HSE predicts that F replacing O in corundum (Al2O3) (charge state -1, F relaxed off-center, resembling an interstitial–vacancy pair) has a 2nd shortest F–O distance, counting neighbors of F and of its unrelaxed position of 2.26 Å, a F–O stretching force constant for the 2nd nearest O atom among the neighbors of F and of its initial site of 7.5 eV/Å², a fluorine–oxygen separation (3rd closest O atom neighbouring F or its initial position) of 2.30 Å, a longitudinal spring constant between fluorine and its 3rd nearest oxygen atom among the neighbors of its relaxed and initial positions of 5.8 eV/Å², a fluorine–aluminum separation (3rd closest Al atom neighbouring F or its initial position) of 2.40 Å and a longitudinal spring constant between fluorine and its 3rd nearest aluminum atom among the neighbors of its relaxed and initial positions of 0.0 eV/Å².